r²SCAN+rVV10, against HSE06's band edges gives As_Se in cristobalite-like germanium diselenide (space group I4̄2d, tetragonal) a depth of the defect's deepest level from the nearer band edge of 1.12 eV, a donor ionisation energy (E_C − E_D) of 2.03 eV and a dopant acceptor ionization energy E_A − E_V of 1.25 eV.
r2SCAN predicts that PbInGe4N7 (space group P31c) has a computed minimum direct energy gap of 2.11 eV.
r2SCAN predicts that Cu2Th3S7 (space group P21/c) has an average volume per atom of 24 Å3/atom.
r2SCAN gives trigonal Al₅GaO₉ (space group P3c1, trigonal) a shear modulus of 152 GPa and a Young's modulus E of 380 GPa.